Simulation summary

Measurements on AgI (β, wurtzite, P63mc) find a zone-centre LO phonon of 124 cm⁻¹ (single crystal, E1). Within r2SCAN+rVV10 and r2SCAN, zinc-blende silver iodide is found to have a frequency of the strongest IR mode of 104 cm^-1, an absolute infrared intensity of the most intense band of 72.3 km/mol, an IR intensity summed over all modes of 72.3 km/mol and a maximum polar LO phonon wavenumber of 120 cm^-1.

Within r²SCAN, Na2Ho2B2TeO10 (P21/c) is found to have an average second-order on-site IFC of Na atoms of 43 N/m, an average second-order on-site IFC of Ho atoms of 263 N/m, an average second-order on-site IFC of B atoms of 623 N/m, an average second-order on-site IFC of Te atoms of 768 N/m and an average second-order on-site IFC of O atoms of 290 N/m.

MgZr(BO3)2 (R-3) was studied in r²SCAN, where its square root of the per-axis mean-square displacement (MSD) of Mg at 0 K equals 0.051 angstrom, its square root of the per-axis mean-square displacement (MSD) of Zr at 0 K equals 0.034 angstrom, its square root of the per-axis mean-square displacement (MSD) of B at 0 K equals 0.051 angstrom and its square root of the per-axis mean-square displacement (MSD) of O at 0 K equals 0.054 angstrom.

Within r²SCAN, Cu3MgScSe4 (P-43m) (remark: without LO-TO splitting) is found to have a highest optical phonon frequency at Γ of 331 cm^-1.

Electron carriers in praseodymium pentaphosphide (P21/m) was studied in HSE06, where its maximum PF/τ at 600 K with a Seebeck coefficient of at least 100 μV/K in magnitude equals 9.4 ×10¹⁰ W/(m K² s).

Within r²SCAN, K2CdO2 (Pbcn) is found to have a percent change in lattice parameter a per 1% change in volume of 0.46, a percentage b-axis strain at 1% volumetric strain of 0.36 and a per cent change in c-axis length for a unit-cell volume change of 1 per cent of 0.19.

Within r²SCAN, the Mg 2p core level of Mg2SnO4 (P4122) (reference: magnesium, in space group 194) is found to have a core-electron binding energy (CEBE) measured from the VB top of 47.48 eV, a BE shift of -2.02 eV, an initial-state shift of -4.36 eV and a screening contribution to ΔEB of 2.35 eV.

Within HSE06+SOC, p-type carriers in Zn2GeTe4 (I-42m) is found to have a Seebeck coefficient S at T = 600 K and doping concentration 1e+18 cm⁻³ of 571 uV/K, a Seebeck coefficient S at T = 600 K and doping concentration 1e+19 cm⁻³ of 374 uV/K, a Seebeck coefficient S at T = 600 K and doping concentration 1e+20 cm⁻³ of 189 uV/K and a Seebeck coefficient S at T = 600 K and doping concentration 1e+21 cm⁻³ of 63 uV/K.

Mn2NbO3(PO4) (Cm) was studied in r2SCAN+U (remark: without LO-TO splitting), where its highest optical phonon frequency at Γ equals 1043 cm^-1.

Within r²SCAN, SrZnSbF (P4/nmm) is found to have a Sr-projected mean phonon frequency of 115 cm^-1, a Zn-projected mean phonon frequency of 117 cm^-1, a Sb-projected mean phonon frequency of 111 cm^-1 and a F-projected mean phonon frequency of 231 cm^-1.

Within r²SCAN, Y3Cu3Sb4 (I-43d) is found to have a phonon cutoff frequency of 207 cm^-1, a phonon band center of 133 cm^-1, a Debye temperature from the mean lattice vibrational frequency of 255 K, a largest gap in the phonon spectrum of 0 cm^-1, a ZPE of 24.8 meV atom⁻¹ and a constant-volume specific heat (Cv, 298 K) of 0.254 J g⁻¹ K⁻¹.

Within r2SCAN and r2SCAN+rVV10, CsLaZnTe3 (Cmcm) is found to have an electronic part of the relative permittivity (εel) of 5.84, an ionic dielectric constant of 5.22, a RI of 2.42, an optical anisotropy Δn of 0.381, a reflectance in the transparent region below the gap of 0.172 and an electronic polarizability volume of 33.8 Å³ per formula unit.